## monoclinic Al$_{2}$WO$_{5}$ (aluminum tungsten oxide) in C2/m
r2SCAN results
ρ: 6.04 g cm⁻³
energy relative to the most stable decomposition products: 73 meV atom⁻¹
crystal binding energy relative to isolated atoms: 6.46 eV per atom

## Ti6CuGa in P4/mmm
r2SCAN results
largest site-resolved magnetic moment: 0.66 μB
J$_{s}$: 0.00 T
magnitude of the spin polarisation of the Fermi-level density of states: 0.00 %
energy gain of the FM state over the most stable alternative spin configuration: -15 meV per magnetic atom